Computed values

AlRh6Si4 (#187) | BLYP | density of states within about 0.4 eV of the Fermi level 0.461 states/eV per atom
WIr2Rh (#63) | PBEsol | density of states within about 0.4 eV of the Fermi level 0.618 states/eV per atom | shear modulus (Hill average) 194.6 GPa | Young's modulus (Hill average) 495.7 GPa | highest zone-centre vibration of the computed cell 227.9 cm⁻¹ | energy of mixing from WIr3 and WRh3 in the P63/mmc structure -6.759 meV/atom | Poisson's ratio (Hill average) 0.274
Sc6NiRu2Ir3 (#12), +1% uniaxial strain along [010] | PBEsol | density of states within about 0.4 eV of the Fermi level 0.351 states/eV per atom | energy relative to the unstrained cell 1.099 meV/atom | uniaxial stress, positive in tension 2.067 GPa
ScHfRu2 (#71) | optB86b-vdW | density of states within about 0.4 eV of the Fermi level 0.548 states/eV per atom
RuPt (#51), on the lattice of FePt | r2SCAN+rVV10 | density of states within about 0.4 eV of the Fermi level 1.331 states/eV per atom
Sr3YAl8 (#156) | AM05 | density of states within about 0.4 eV of the Fermi level 0.551 states/eV per atom
In2BiSb (P4mm) | HSEsol | density of states within about 0.4 eV of the Fermi level 0.258 states/eV per atom | highest zone-centre vibration of the computed cell 146.6 cm⁻¹
AlSnS2 (#140) | HSE06 | density of states within about 0.4 eV of the Fermi level 0.261 states/eV per atom
Mg2AgPtSb2 (#115) | LDA | density of states within about 0.4 eV of the Fermi level 0.240 states/eV per atom | energy of mixing from MgPtSb and MgAgSb in the F-43m structure -12.39 meV/atom
yttrium monosilicide (YSi) (#11) | revTPSS | density of states within about 0.4 eV of the Fermi level 0.533 states/eV per atom
CaLaIrRuSn2 (Pmm2) | optB88-vdW | density of states within about 0.4 eV of the Fermi level 0.611 states/eV per atom | energy of mixing from CaLaRu2Sn2 and CaLaIr2Sn2 in the P4mm structure -10.09 meV/atom
HfSn4Se9Te (#156), on the lattice of HfPt4Se9Te | r2SCAN+rVV10 | density of states within about 0.4 eV of the Fermi level 0.105 states/eV per atom
Nb2CoPd3 (C2) | PBEsol+SOC | density of states within about 0.4 eV of the Fermi level 0.884 states/eV per atom | energy of mixing from NbPd2 and NbCo2 in the Immm structure 56.40 meV/atom
Nb4VCrC2N4 (#8) | HSE06 | density of states within about 0.4 eV of the Fermi level 0.260 states/eV per atom | highest zone-centre vibration of the computed cell 700.3 cm⁻¹
BaFeRuO6 (#149) | WC (remark: doubtful) | density of states within about 0.4 eV of the Fermi level 0.453 states/eV per atom | largest spin moment on one atom 1.872 μB
Zr4Al (#87) | optB88-vdW | density of states within about 0.4 eV of the Fermi level 1.174 states/eV per atom